DFT results

At the GGA-PBEsol level, CuAu-ordered Ga2PAs (space group P-4m2) (+1% uniaxial strain along [001]) shows a volume of 21.4 Å³ per atom.
At the PW91 level, Sc2 V1 (space group P-6m2) shows an energy of formation of 0.22 eV per atom.
According to GGA-PBE, an atomically thin sheet of Sn1 Te1 (remark: without LO-TO splitting) has a top optical phonon of 154 cm⁻¹.
At the DFT-LDA level, K1 La1 O2 (space group R-3m) (biaxial ε_∥ = +2.4%, (10-10) plane) shows a hole mass (harmonic mean over directions) of 1.570 m_e, an energy relative to the unstrained cell of 8.484 meV/atom and a mean in-plane stress, positive in tension of 3.255 GPa.
According to GGA-PBEsol, As1 Cu1 I1 Lu1 (space group P3m1) (remark: doubtful) has a mean electron mass of 0.20 electron masses.
At the GGA-PBE level, Ge1 N4 Si1 Zn2 (space group P2_1) (biaxial ε_∥ = +3%, (100) plane) shows a longest distance from Ge to its first shell of neighbours of 1.903 Å and a strain normal to the (100) plane of -1.706 %.
At the MACE-MPA-0 (machine-learned potential) level, O5 Sb1 Ta1 (space group P2/m) (remark: doubtful) shows a lowest optical phonon at the zone centre (negative if imaginary) of -41.60 cm⁻¹.
According to mBJ, PbCdSe2 (space group Cm) has a hole mass (harmonic mean over directions) of 0.220 m_e.
According to PET-OMat-S (machine-learned potential), InGaAl5As7 (space group Cm) (+2% uniaxial strain along [010]) has an energy relative to the unstrained cell of 2.761 meV/atom and a uniaxial stress, positive in tension of 1.825 GPa.
According to HSEsol, Y6AlN7 (space group C2/m) has a calculated smallest direct gap of 1.681 eV.
At the GGA-PBEsol level, cubic perovskite YAlO3 (space group Pm-3m) shows a hole mass (harmonic mean over directions) of 0.735 m_e.
At the MACE-MPA-0 (machine-learned potential) level, Ba2RuSnO6 (space group P4/mmm) shows a volume of 14.2 Å³ per atom.
According to DFT-LDA, Fe1 Mn3 Ni12 (space group P4/mmm) has a density of states within about 0.4 eV of the Fermi level of 1.051 states/eV per atom, a spin polarisation near the Fermi level of 11.48 % and a largest spin moment on one atom of 2.810 μB.
At the SevenNet-0 (machine-learned potential) level, TaMoIrCo5 (space group Amm2) (+3% biaxial strain in the (001) plane) shows a volume of 12.7 Å³ per atom.
According to GGA-PBE, C4 Hf1 Si3 (space group P-4m2) (remark: doubtful) has a hole mass (harmonic mean over directions) of 0.744 m_e.
At the GGA-PBEsol level, LaSb5O12 (space group R-3m) (+1% biaxial strain in the (0001) plane) (remark: doubtful) shows a hole mass (harmonic mean over directions) of 1.998 m_e.